{"compound": "ilmenite-type ZnGeO3", "system": "Nb(Zn) center, substituted fraction x = 1/8", "method": "vdW-DF2", "remark": "doubtful: the moment doesn't fit the electron count, so bands are partly filled on this k-mesh", "net spin magnetic moment per cell [Bohr magnetons]": 2.485, "highest spin magnetic moment among all atomic sites [Bohr magnetons]": 1.714}
{"compound": "hexagonal elpasolite Cs2NaGaF6", "system": "Hg(Na) center, substituted fraction x = 1/4", "method": "BEEF-vdW", "remark": "doubtful: the moment doesn't fit the electron count, so bands are partly filled on this k-mesh", "net spin magnetic moment per cell [Bohr magnetons]": 0.875, "highest spin magnetic moment among all atomic sites [Bohr magnetons]": 0.402}
{"compound": "Ag2InGaSe2Te2", "space_group": "C2", "system": "Sb substituting for Se, 1 in 8", "method": "Hartree-Fock", "net spin magnetic moment per cell [Bohr magnetons]": 1, "highest spin magnetic moment among all atomic sites [Bohr magnetons]": 0.413}
{"compound": "ZnMnAsO", "space_group": "P4/nmm", "system": "neutral O(i) center, 32-atom supercell", "method": "r2SCAN+rVV10", "remark": "doubtful", "net spin magnetic moment per cell [Bohr magnetons]": 1.223}
{"compound": "alpha-cristobalite BeF2", "system": "neutral v(F) center, 48-atom supercell", "method": "PBEsol", "net spin magnetic moment per cell [Bohr magnetons]": 1, "highest spin magnetic moment among all atomic sites [Bohr magnetons]": 0.066}
{"compound": "Sc2VO5", "space_group": "I-4", "system": "Ta(V) center (4-fold site), substituted fraction x = 1/5", "method": "HLE17", "net spin magnetic moment per cell [Bohr magnetons]": 5.04, "highest spin magnetic moment among all atomic sites [Bohr magnetons]": 1.321}
{"compound": "SnGe3Si2N8", "space_group": "C2/m", "system": "neutral Ge vacancy (6-fold site), 28-atom cell", "method": "AM05", "remark": "doubtful: the moment doesn't fit the electron count, so bands are partly filled on this k-mesh", "net spin magnetic moment per cell [Bohr magnetons]": 2.401, "highest spin magnetic moment among all atomic sites [Bohr magnetons]": 0.422}
{"compound": "LaFeO3", "space_group": "Imma", "system": "neutral Fe(La) center, 40-atom supercell", "method": "HSE06", "net spin magnetic moment per cell [Bohr magnetons]": 45, "highest spin magnetic moment among all atomic sites [Bohr magnetons]": 4.179}
{"compound": "rock-salt InN", "space_group": "Fm-3m", "system": "neutral Co interstitial, 32-atom cell", "method": "HSE06", "remark": "doubtful: the moment doesn't fit the electron count, so bands are partly filled on this k-mesh", "net spin magnetic moment per cell [Bohr magnetons]": 1.25, "highest spin magnetic moment among all atomic sites [Bohr magnetons]": 1.421}
{"compound": "ordered ZnS0.25Se0.25Te0.5", "space_group": "Pmm2", "system": "neutral Te(Zn) center (next to 2 Se and 2 Te), 32-atom supercell", "method": "r2SCAN", "net spin magnetic moment per cell [Bohr magnetons]": 2, "highest spin magnetic moment among all atomic sites [Bohr magnetons]": 0.634}
{"compound": "wurtzite MgSe", "space_group": "P63mc", "system": "P substituting for Se, 1 in 24", "method": "PBEsol", "net spin magnetic moment per cell [Bohr magnetons]": 1, "highest spin magnetic moment among all atomic sites [Bohr magnetons]": 0.399}
{"compound": "ordered In0.25Ga0.75P0.5As0.5", "space_group": "P3m1", "system": "neutral v(P) center (next to 1 Ga and 3 In), 32-atom supercell", "method": "r2SCAN", "remark": "doubtful: the moment doesn't fit the electron count, so bands are partly filled on this k-mesh", "net spin magnetic moment per cell [Bohr magnetons]": 0.791, "highest spin magnetic moment among all atomic sites [Bohr magnetons]": 0.090}
{"compound": "Ba2CN2BrI", "space_group": "Cm", "system": "neutral I vacancy, 28-atom cell", "method": "PBEsol", "net spin magnetic moment per cell [Bohr magnetons]": 1, "highest spin magnetic moment among all atomic sites [Bohr magnetons]": 0.027}
{"compound": "ordered CuGa0.5Al0.5O2", "space_group": "P-3m1", "system": "Mg(Cu) center, 12.5% Mg substitution", "method": "r2SCAN", "remark": "doubtful: two programs disagree under PBEsol", "net spin magnetic moment per cell [Bohr magnetons]": 0.960}
{"compound": "2H-WS2", "space_group": "P63/mmc", "system": "Si substituting for S, 1 in 16", "method": "BEEF-vdW", "remark": "doubtful: the moment doesn't fit the electron count, so bands are partly filled on this k-mesh", "net spin magnetic moment per cell [Bohr magnetons]": 0.753, "highest spin magnetic moment among all atomic sites [Bohr magnetons]": 0.184}
{"compound": "SiC", "space_group": "P3m1", "system": "Cl(C) center (site 2 of 5), substituted fraction x = 1/20", "method": "HSE06", "remark": "doubtful", "net spin magnetic moment per cell [Bohr magnetons]": 0.000, "highest spin magnetic moment among all atomic sites [Bohr magnetons]": 0.000}
{"compound": "CaLaFe2O6", "space_group": "R32", "system": "neutral v(Fe) center, 40-atom supercell", "method": "PBEsol", "net spin magnetic moment per cell [Bohr magnetons]": 23.7, "highest spin magnetic moment among all atomic sites [Bohr magnetons]": 2.790}
{"compound": "Ba2FeNbO6", "space_group": "Fm-3m", "system": "neutral v(Fe) center, 40-atom supercell", "method": "MVS", "remark": "not the ground state", "net spin magnetic moment per cell [Bohr magnetons]": 14.07, "highest spin magnetic moment among all atomic sites [Bohr magnetons]": 3.812}
{"compound": "ilmenite-type CdSnO3", "system": "Gd(Cd) center, substituted fraction x = 1/8", "method": "PBEsol+SOC", "remark": "doubtful", "net spin magnetic moment per cell [Bohr magnetons]": 6.924, "highest spin magnetic moment among all atomic sites [Bohr magnetons]": 6.730, "magnitude of the largest atomic orbital magnetic moment [Bohr magnetons]": 0.022}
{"compound": "MoCoGa", "space_group": "I4mm", "system": "neutral v(Co) center, 27-atom supercell", "method": "HISS", "remark": "doubtful", "net spin magnetic moment per cell [Bohr magnetons]": 13.7}
{"compound": "corundum-type In2O3", "system": "As(O) center, substituted fraction x = 1/24", "method": "LDA", "net spin magnetic moment per cell [Bohr magnetons]": 1.06, "highest spin magnetic moment among all atomic sites [Bohr magnetons]": 0.528}
{"compound": "Zn2Cr3AlSe8", "space_group": "R-3m", "system": "neutral v(Zn) center, 28-atom supercell", "method": "PBEsol", "remark": "doubtful: the moment doesn't fit the electron count, so bands are partly filled on this k-mesh", "net spin magnetic moment per cell [Bohr magnetons]": 16.2, "highest spin magnetic moment among all atomic sites [Bohr magnetons]": 2.805}
{"compound": "ScI3", "system": "Ti(Sc) center in a sheet, substituted fraction x = 1/8", "method": "r2SCAN", "net spin magnetic moment per cell [Bohr magnetons]": 1, "highest spin magnetic moment among all atomic sites [Bohr magnetons]": 0.978}
{"compound": "PdTl2F6", "space_group": "P-3m1", "system": "Pb(Tl) center, substituted fraction x = 1/6", "method": "r2SCAN+rVV10", "net spin magnetic moment per cell [Bohr magnetons]": 1, "highest spin magnetic moment among all atomic sites [Bohr magnetons]": 0.221}
{"compound": "In4Al3P7", "space_group": "R3m", "system": "neutral In vacancy (site 4 of 4), 42-atom cell", "method": "r2SCAN", "remark": "doubtful", "net spin magnetic moment per cell [Bohr magnetons]": 1}
{"compound": "Cd2Zn5Te7", "space_group": "R3m", "system": "Sb(Cd) center (site 1 of 2), substituted fraction x = 1/6", "method": "PBEsol", "remark": "doubtful", "net spin magnetic moment per cell [Bohr magnetons]": 0.333, "highest spin magnetic moment among all atomic sites [Bohr magnetons]": 0.086}
{"compound": "NiO", "space_group": "R-3m", "system": "Si(Ni) center, substituted fraction x = 1/14", "method": "SOGGA", "remark": "doubtful: the moment doesn't fit the electron count, so bands are partly filled on this k-mesh", "net spin magnetic moment per cell [Bohr magnetons]": 0.701, "highest spin magnetic moment among all atomic sites [Bohr magnetons]": 1.244}
{"compound": "Fe3Ni", "space_group": "P2/m", "method": "r2SCAN", "net spin magnetic moment per cell [Bohr magnetons]": 36.22, "highest spin magnetic moment among all atomic sites [Bohr magnetons]": 2.867}
{"compound": "beta-Li3TaO4", "system": "Sn(Ta) center, substituted fraction x = 1/4", "method": "r2SCAN+D3(BJ)-ATM", "net spin magnetic moment per cell [Bohr magnetons]": 1, "highest spin magnetic moment among all atomic sites [Bohr magnetons]": 0.352}
{"compound": "Zn3Al2Se6", "space_group": "R3", "system": "In(Zn) center, 8.33% In substitution", "method": "PBEsol0", "remark": "doubtful", "net spin magnetic moment per cell [Bohr magnetons]": 1}
{"compound": "Bi2Sb4SeTe8", "system": "neutral Se(Sb) center (site 3 of 4) in a sheet, 30-atom supercell", "method": "PBEsol", "remark": "doubtful", "net spin magnetic moment per cell [Bohr magnetons]": 0.333, "highest spin magnetic moment among all atomic sites [Bohr magnetons]": 0.070}
{"compound": "RbNaPtF6", "space_group": "P312", "system": "neutral Rb(i) center, 27-atom supercell", "method": "PBEsol", "net spin magnetic moment per cell [Bohr magnetons]": 1, "highest spin magnetic moment among all atomic sites [Bohr magnetons]": 0.204}